Within CCSD(T)//ωB97X-D3(BJ), the CO⁺ + RuI(CO)₂ + 2e⁻ fragmentation channel of gas-phase RuI(CO)₃ under electron impact (remark: not checked against measurements) is found to have a thermodynamic energy threshold E_thr at 0 K of 15.29 eV.

Within TASK, near-interfacial V_O in an amorphous SiO₂/InGaZnO₄ bilayer, both layers amorphous (4.1 Å into the amorphous SiO2 from interface 1, at a site bonded to 2 Si) (remark: one site in one model; one charge is only metastable; not converged with the cell's size; the same calculation in HSE06 missed its lab check) is found to have an ε(+2/+1) − E_VBM, a-InGaZnO₄ of 2.50 eV.

the dissociation of adsorbed SiN into adsorbed N and Si on Si-terminated tetragonal WSi₂(112) was studied in optB88-vdW//rev-vdW-DF2 (remark: the same calculation in rev-vdW-DF2 missed its lab check; the surface itself rearranges; the saddle has no imaginary mode on a rigid slab), where its energy barrier for the surface reaction from the adsorbed initial state equals 0.58 eV.

Within optB88-vdW//rev-vdW-DF2, HI(ads) on CoSi₂(111) with Si termination (remark: the same calculation in rev-vdW-DF2 missed its lab check; some starts fell apart, so it may be short-lived) is found to have an Ead (negative = bound) of -0.34 eV.

the reaction Ta(NH)Br2* → Ta(NH)Br* + Br* on N-terminated ε-TaN(10-11) was studied in rev-vdW-DF2 (remark: this method puts whole depositions too far uphill), where its ΔEr (each adsorbed species calculated separately) equals -0.14 eV.

Within HSE06, Cr on Ga's site in wurtzite GaN [P63mc] (net spin 3 μB at charge 0 and 4 μB at charge -1) (remark: such values missed their lab check) is found to have a Franck–Condon relaxation energy in charge state 0 after a vertical transition from charge state -1 of 0.72 eV, a mean number of phonons emitted (Huang–Rhys factor) on relaxing in charge state 0 from the charge -1 geometry of 12, an effective phonon energy ħΩ in charge state 0, along the 0/-1 configuration coordinate of 57 meV, a Franck–Condon relaxation energy in charge state -1 after a vertical transition from charge state 0 of 0.69 eV, a mean number of phonons emitted (Huang–Rhys factor) on relaxing in charge state -1 from the charge 0 geometry of 12 and an effective phonon energy ħΩ in charge state -1, along the 0/-1 configuration coordinate of 52 meV.

A Ga atom (with a share of the trapped electrons; neighbours O at 1.81, 1.84, 1.84 and 1.93 Å; nearest metal In at 3.00 Å; 2.29 Å from the defect) at an O vacancy (charge 0; the missing O was bonded to 1 In, 1 Ga and 2 Zn; nearest metals In at 1.6 Å, Zn at 1.8 Å, Ga at 2.3 Å, Zn at 2.8 Å and Ga at 3.4 Å) in amorphous InGaZnO4 (cooled at 270 K/ps) was studied in LAK on r2SCAN geometries (remark: such values missed their lab check; a learned potential made the glass), where its gallium-71 quadrupolar coupling C_Q equals 20.6 MHz and its quadrupolar asymmetry parameter ηQ equals 0.21.

Within r2SCAN+rVV10, the reaction O-H* + HfCp2Me2 → O-Hf(C5H5)2Me* + CH4 (HfCp2Me2 = bis(cyclopentadienyl)dimethylhafnium) at a full inhibitor layer of trimethoxy(propyl)silane (bound by Si(nPr)(OMe)3 + H* → SiC5H13O2* + CH4O; 2.5 per nm²) on amorphous HfO₂ surface bearing 6.7 OH groups per nm² (1.19 nm² cell) (remark: not checked against measurements; from a constrained structure, not a true saddle; one patch of a glass that a learned potential made) is found to have a transition-state energy referenced to the reactants at infinite separation of 3.03 eV, a barrier height measured from the adsorbed state of 3.69 eV and a TS energy on the inhibited surface relative to that on the uninhibited surface, each at its best site of 3.46 eV.

An interstitial nitrogen atom (Nᵢ) in InAs was studied in DD-RSH-CAM (remark: a lower state may be missing; unreliable, as a larger cell changes the relaxation energy greatly; this method missed its lab check on levels), where its dFC (hole capture, initial charge state 0) equals 0.31 eV and its average phonon energy ⟨ħω⟩ for hole trapping at a defect of charge 0 equals 23 meV.

Within HSE06, a Hf atom (bonded to 6 O at 2.01 to 2.20 Å; 5.8 Å into the amorphous HfO2 from the interface) in a stack of HfO₂ on indium-terminated (001) InP (remark: one small model of the interface) is found to have a ground-state Hf partial charge from intrinsic atomic orbitals of 1.60 e.

Within HSE06-D3(BJ)//r2SCAN+rVV10, the reaction Cu* + CH3OH(g) → Cu(OCH3)* + H* (on O) at a top Cu atom (originally bonded to 1 O) on pristine Cu₂O(111) surface (1.24 nm² cell) (remark: not checked against measurements; its electronic state is in doubt) is found to have an energy change on ligand uptake of 0.40 eV.

the reaction ScCp2* + H* → Sc(Cp)* + CpH* on Al/Sc-terminated Al3Sc(111) was studied in harmonic transition-state theory on RPBE//rev-vdW-DF2 (remark: only an estimate, as no saddle converged), where its log10 of the site-normalized forward rate constant in s⁻¹ at unit coverages, 200 °C equals -1.3, its log10 of the site-normalized forward rate constant in s⁻¹ at unit coverages, 300 °C equals 1.2, its log10 of the site-normalized forward rate constant in s⁻¹ at unit coverages, 400 °C equals 3.0 and its common logarithm of the rate constant of the back reaction in s⁻¹ per site, at 300 °C and unit coverages equals 7.6.

a two-atom system of uncharged Mn and Ga in free space (lowest electronic state found, relative to the separate atoms) was studied in scalar-relativistic PBE0 (remark: not checked against measurements), where its interaction potential at an internuclear distance of 1.2 Å equals 39.73 eV, its interaction potential at an internuclear distance of 1.3 Å equals 25.27 eV, its interaction potential at an internuclear distance of 1.4 Å equals 16.16 eV, its interaction potential at an internuclear distance of 1.5 Å equals 10.32 eV, its interaction potential at an internuclear distance of 1.6 Å equals 6.514 eV and its interaction potential at an internuclear distance of 1.8 Å equals 2.398 eV.

gaseous IrCl3(OH) (name: trichloro(hydroxo)iridium) was studied in ωB97M-V//ωB97X-D3(BJ), where its energy of the relaxed anion relative to the anion at the neutral geometry equals -0.19 eV.

Within r2SCAN-D4//ωB97X-D3(BJ), gaseous nBu (name: butyl radical) (remark: not checked against measurements) is found to have a VIE of 8.42 eV and an adiabatic ionization energy (AIE) including structural rearrangement of the cation of 7.10 eV.

Within r²SCAN, an In atom (neighbours O at 2.15, 2.18, 2.18, 2.18 and 2.31 Å; H at 1.89 Å; nearest metal Ga at 3.02 Å; 1.89 Å from the defect) at interstitial H (charge -1; as H on metal; nearest metals In at 1.9 Å, In at 1.9 Å, Zn at 3.0 Å, Ga at 3.3 Å and In at 3.4 Å) in In-Ga-Zn oxide (amorphous, 2:2:1 metal atomic ratio) (remark: not checked against measurements; a learned potential made the glass; usually not the lowest form at this charge; without the cell's charged background, about 0.2 eV higher per unit of positive charge; with the core hole its sign may differ) is found to have an initial-state contribution to the In 1s binding energy shift from the average over In atoms in the defect-free film of 0.03 eV and an initial-state indium 1s core-electron binding energy minus that of the same atom without the defect of -0.35 eV.

Within r2SCAN on r2SCAN+rVV10 geometries, a C atom (in C9H24NO3Si, which has no bond to the surface; bonded to 3 H and C; one of 3 alike) of reacted (3-aminopropyl)triethoxysilane (turned into C9H24NO3Si (with H from the slab, with no bond to the surface)) on Ru(0001), with a full layer of H in fcc hollows (coverage 0.63 per nm²) (remark: other products may be lower) is found to have a ground-state partial charge on C from Bader analysis of 0.00 e and a spread of the C 1s initial-state shifts across like atoms (highest minus lowest) of 0.51 eV.

Within ωB97M-V/C-PCM//B3LYP-D4, the HF₂⁻-induced splitting of the Hf–O bond in a water-solvated hafnium silicate cluster (Hf(OH)₃-OSi(OH)₃) (3 further explicit waters, etchant at 1 mol/L, a path on which the metal first binds the new group) (remark: this method missed its lab check; includes the metal's uptake of water; the metal may hold too few waters; forms with a further bridge, which can be much lower, were left out) is found to have a complexation free energy at 25 °C (reactant complex minus separated reactants) of -78.9 kJ/mol, a first transition-state free energy referenced to the reactants at infinite separation (hafnium–fluorine bond formation, 25 °C) of -47.0 kJ/mol, a free energy of intermediate 1 (bond not yet cleaved, new ligand other than water bound to the metal) at 25 °C with respect to the separated reactants of -129.6 kJ/mol, a G_rel(TS2) at 25 °C (Hf–F bond making, isolated reactants = 0) of -61.5 kJ/mol, a ΔG(IM2) relative to isolated reactants (bond unbroken, new metal-bound group other than H₂O, T = 25 °C) of -155.8 kJ/mol and a free energy at 25 °C of the third activated complex (2 hydrogen transfers) with the separated reactants taken as zero of -112.8 kJ/mol.

Within HSE06 on r2SCAN+rVV10 geometries, Y-doped, O-deficient tetragonal ZrO₂ (P42/nmc) with Y on 6.25% of cation sites and compensating vacancies on 1.56% of O sites (clamped to the polar phase's (111) plane at -2% biaxial strain, in its own lowest orientation, one quasi-random Zr30Y2O63 cell) (remark: the same calculation in r2SCAN+rVV10 missed its lab check) is found to have an energy relative to the polar orthorhombic Pca2_1 film of -11.9 meV per formula unit.

Nd-doped anatase TiO₂ with 2 Nd substituting for Ti and 1 oxygen vacancy per 8 formula units (lowest arrangement found, stress-free, space group P1, the ideal anatase cell's axes a ≤ b) was studied in PBEsol on r2SCAN+rVV10 geometries (remark: not checked against measurements; the anatase cell is probably only metastable; the anatase cell is partly reconstructed), where its mean Z*aa(Ti) equals 5.43 e, its average Ti Born charge Z* parallel to b equals 4.86 e, its average dynamical effective charge of titanium in the c direction equals 4.73 e, its mean Z*aa(Nd) equals 4.50 e, its average Nd Born charge Z* parallel to b equals 4.12 e and its average dynamical effective charge of neodymium in the c direction equals 4.62 e.

Within PBE0-D3(BJ)//ωB97X-D3(BJ), the gas-phase oxidative addition of H₂ to Pt(CH₃)₂(CO) to form PtH₂(CH₃)₂(CO) (remark: the same calculation in ωB97M-V missed its lab check on activation energies; strong spin-orbit coupling is left out) is found to have an enthalpy of the activated complex at 298 K relative to the separated-reactant asymptote (triplet route, elementary step 1 of 2) of 168.6 kJ/mol.

Within r2SCAN with HSE06 band edges, a substitutional arsenic impurity at the gallium site (As_Ga) in corundum-type Ga₂O₃ (remark: such peaks were too low in GaN) is found to have a free-to-bound emission peak (radiative hole capture, initial q = 0) of 2.01 eV.

Within HSE06-D3(BJ)//r2SCAN+rVV10, MoO2Cl2 adsorbed on a full inhibitor layer of trichloro(propyl)silane (bound by Si(nPr)Cl3 + H* → SiC3H7Cl2* + HCl; 2.6 per nm²), less one molecule per cell, on amorphous Si3N4 with 4.3 NH2 and 4.3 NH per nm² (1.16 nm² cell) (remark: not checked against measurements; one patch of a glass that a learned potential made; the slab has a lower form) is found to have a molecular adsorption energy (negative if bound) of -0.71 eV.

SiO* + * → O* + Si* on Al-terminated Al₃Ti(110), with * a surface site was studied in optB88-vdW//rev-vdW-DF2 (remark: the same calculation in rev-vdW-DF2 missed its lab check; no saddle, as the path falls straight to the products; the top lies below the separated reactants or products), where its energy of the highest point on the proposed path relative to the adsorbed reactant equals -0.06 eV and its barrier along the proposed path, relative to the gas-phase reactant equals -2.61 eV.

Within ωB97M-V//ωB97X-D3(BJ), gaseous PtOBr (name: bromooxoplatinum) (remark: not checked against measurements; a ground state's spin is unsure; spin-contaminated) is found to have a VIE of 10.19 eV, an adiabatic ionization energy of 10.21 eV, an E(neutral) − E(anion) with both at the neutral equilibrium geometry of 2.98 eV and an EA_ad of 3.58 eV.

Within r2SCAN+rVV10, wurtzite GaN with B on 8.33% of the cation sites ((0001) film at -3% biaxial strain, one quasi-random Ga44B4N48 cell) is found to have an average Bader charge of Ga of 1.67 e, an average Bader charge of B of 2.23 e and an average Bader charge of N of -1.72 e.

an isolated pair of neutral Al and Hf atoms (lowest electronic state found, relative to the separate atoms) was studied in scalar-relativistic MP2 (remark: not checked against measurements; lacks spin-orbit coupling, which matters here), where its interaction potential at an internuclear distance of 0.9 Å equals 173.2 eV, its interaction potential at an internuclear distance of 1 Å equals 113.5 eV, its interaction potential at an internuclear distance of 1.1 Å equals 74.27 eV, its interaction potential at an internuclear distance of 1.2 Å equals 48.42 eV, its interaction potential at an internuclear distance of 1.3 Å equals 31.78 eV and its interaction potential at an internuclear distance of 1.4 Å equals 20.91 eV.

gaseous SiH(NsBu2)⁺ (doublet, cation of: (di-sec-butylamido)hydridosilicon) was studied in ωB97X-D3(BJ), where its ZPE equals 7.117 eV.

Within ωB97M-V/SMD//B3LYP-D4 with no outer waters, aqueous [Ag(CH2N5)(H2O)] (linear, singlet, ligand bound by 1 ring N; ligand, in any protonation state: 5-aminotetrazolate) is found to have an Ag IAO atomic charge of 0.70 e, an intrinsic atomic orbital charge on the 5-aminotetrazolate ligand of -0.80 e, an OH2 ligand group charge from intrinsic atomic orbital analysis of 0.10 e and a highest IAO charge on any H atom of 0.440 e.

the gas-phase dissociation CH2ClBr⁻ (in loosely held pieces) → CH2Cl⁻ + Br was studied in ωB97M-V//ωB97X-D3(BJ) (remark: not checked against measurements), where its dissociation energy D_0 equals 2.89 eV.

dissociation of adsorbed SiH₂SiH₂ into 2 adsorbed SiH₂ on the Si-terminated NbSi₂(10-12) surface was studied in harmonic transition-state theory on rev-vdW-DF2 (remark: this method missed its lab check on barriers), where its common logarithm of the rate constant of the back reaction in s⁻¹ per site, at 300 °C and unit coverages equals 8.8.

Within r2SCAN+rVV10, OH-covered anatase TiO₂(001) with 4.7 nm⁻² on-top OH, after one-for-one F-for-OH exchange of 3.1 OH nm⁻² (1.28 nm² cell) (remark: a rebuilt layer, which a real surface needn't reach) is found to have a back bonds broken per computational cell of 1.